Calculated properties

tetragonal NiCuCa2N2 (P4_2/mnm) (double counting: fixed, bands: pbesol, kelvin: 600) was studied in PBEsol+DMFT at 600 K with a fixed double counting, paramagnetic, where its PM-state E_gap (DMFT) equals 0.3 eV, its max. long-lived local moment m_z (DMFT, PM phase) equals 0.78 μB and its highest DMFT-calculated instantaneous local moment along the quantization axis equals 1.09 μB. Within PBEsol+DMFT at 600 K with a fixed double counting, paramagnetic, Ti2Mn3Si (P63/mmc) (double counting: fixed, bands: pbesol, kelvin: 600) is found to have a PM-state E_gap (DMFT) of 0.0 eV, a DMFT mass renormalization of 1.80, a γ per formula unit (DMFT) of 27.9 mJ/(mol K²), a max. long-lived local moment m_z (DMFT, PM phase) of 0.83 μB and a highest DMFT-calculated instantaneous local moment along the quantization axis of 2.18 μB. Within PBEsol+DMFT at 600 K, paramagnetic, monoclinic Al2MgCu3O6 (C2/m) (double counting: following, bands: pbesol, kelvin: 600) is found to have a PM-state E_gap (DMFT) of 0.0 eV, a DMFT mass renormalization of 1.80, a γ per formula unit (DMFT) of 11.9 mJ/(mol K²), a max. long-lived local moment m_z (DMFT, PM phase) of 0.24 μB and a highest DMFT-calculated instantaneous local moment along the quantization axis of 0.72 μB. trigonal AlMn4Ti4 (P3m1) was studied in r²SCAN+DMFT at 600 K with a fixed double counting, paramagnetic, where its PM-state E_gap (DMFT) equals 0.0 eV, its highest DMFT-calculated instantaneous local moment along the quantization axis equals 2.21 μB and its max. long-lived local moment m_z (DMFT, PM phase) equals 0.93 μB. monoclinic TiHfTlKTe4 (P2/m) (double counting: fixed, bands: r2scan, kelvin: 600) was studied in r²SCAN+DMFT at 600 K with a fixed double counting, paramagnetic, where its PM-state E_gap (DMFT) equals 0.0 eV, its max. long-lived local moment m_z (DMFT, PM phase) equals 1.87 μB and its highest DMFT-calculated instantaneous local moment along the quantization axis equals 2.12 μB. monoclinic Ru3MnAs8 (P2/m) (double counting: fixed, bands: pbesol, kelvin: 600) was studied in PBEsol+DMFT at 600 K with a fixed double counting, paramagnetic, where its PM-state E_gap (DMFT) equals 0.0 eV, its max. long-lived local moment m_z (DMFT, PM phase) equals 2.59 μB and its highest DMFT-calculated instantaneous local moment along the quantization axis equals 2.94 μB. Within PBEsol+DMFT at 600 K with a fixed double counting, paramagnetic, trigonal Al6CuPd3Fe2 (P-3m1) (double counting: fixed, bands: pbesol, kelvin: 600) is found to have a PM-state E_gap (DMFT) of 0.0 eV, a DMFT mass renormalization of 2.04, a γ per formula unit (DMFT) of 27.8 mJ/(mol K²), a max. long-lived local moment m_z (DMFT, PM phase) of 0.71 μB and a highest DMFT-calculated instantaneous local moment along the quantization axis of 1.77 μB. Within r²SCAN+DMFT at 600 K with a fixed double counting, paramagnetic, orthorhombic PbFe5Y12 (Immm) (double counting: fixed, bands: r2scan, kelvin: 600) is found to have a PM-state E_gap (DMFT) of 0.0 eV. Within r²SCAN+DMFT at 600 K with a fixed double counting, paramagnetic, orthorhombic Pt3RhCo4 (Pmm2) is found to have a PM-state E_gap (DMFT) of 0.0 eV, a highest DMFT-calculated instantaneous local moment along the quantization axis of 1.71 μB and a max. long-lived local moment m_z (DMFT, PM phase) of 1.06 μB. C14 Mn2Nb (double counting: fixed, bands: r2scan, kelvin: 600) was studied in r²SCAN+DMFT at 600 K with a fixed double counting, paramagnetic, where its PM-state E_gap (DMFT) equals 0.0 eV, its max. long-lived local moment m_z (DMFT, PM phase) equals 0.94 μB and its highest DMFT-calculated instantaneous local moment along the quantization axis equals 2.27 μB. Within PBEsol+DMFT at 600 K with a fixed double counting, paramagnetic, orthorhombic Fe2YSiC (Cmcm) (double counting: fixed, bands: pbesol, kelvin: 600) is found to have a PM-state E_gap (DMFT) of 0.0 eV, a DMFT mass renormalization of 1.50, a γ per formula unit (DMFT) of 17.9 mJ/(mol K²), a max. long-lived local moment m_z (DMFT, PM phase) of 0.39 μB and a highest DMFT-calculated instantaneous local moment along the quantization axis of 1.75 μB. As measured, Fe2YSiC (Cmcm) has a band gap of 0 eV (a metal, no gap). Within PBEsol+DMFT at 600 K with a fixed double counting, paramagnetic, hexagonal MnTiGe (P-62m) (double counting: fixed, bands: pbesol, kelvin: 600) is found to have a PM-state E_gap (DMFT) of 0.0 eV, a max. long-lived local moment m_z (DMFT, PM phase) of 2.12 μB and a highest DMFT-calculated instantaneous local moment along the quantization axis of 2.78 μB. FeRuSi2 (P21) (double counting: fixed, bands: pbesol, kelvin: 600) was studied in PBEsol+DMFT at 600 K with a fixed double counting, paramagnetic, where its PM-state E_gap (DMFT) equals 0.0 eV, its max. long-lived local moment m_z (DMFT, PM phase) equals 0.60 μB and its highest DMFT-calculated instantaneous local moment along the quantization axis equals 1.75 μB. Within PBEsol+DMFT at 600 K with no U on the anions and a fixed double counting, paramagnetic, Ni4N (Pm-3m) (double counting: fixed, kelvin: 600) is found to have a PM-state E_gap (DMFT) of 0.0 eV, a DMFT mass renormalization of 2.20, a γ per formula unit (DMFT) of 43.4 mJ/(mol K²), a max. long-lived local moment m_z (DMFT, PM phase) of 0.60 μB and a highest DMFT-calculated instantaneous local moment along the quantization axis of 1.05 μB. tetragonal Al9ZnFe5 (I4) (double counting: fixed, bands: r2scan, kelvin: 600) was studied in r²SCAN+DMFT at 600 K with a fixed double counting, paramagnetic, where its PM-state E_gap (DMFT) equals 0.0 eV, its DMFT mass renormalization equals 1.10, its γ per formula unit (DMFT) equals 12.1 mJ/(mol K²), its long-lived local magnetic moment (DMFT) equals 0.10 μB and its highest DMFT-calculated instantaneous local moment along the quantization axis equals 1.56 μB. Within r²SCAN+DMFT at 600 K with a fixed double counting, paramagnetic, tetragonal Cu2Pd3Ni (P4/mmm) (double counting: fixed, bands: r2scan, kelvin: 600) is found to have a PM-state E_gap (DMFT) of 0.0 eV, a max. long-lived local moment m_z (DMFT, PM phase) of 0.74 μB and a highest DMFT-calculated instantaneous local moment along the quantization axis of 1.05 μB.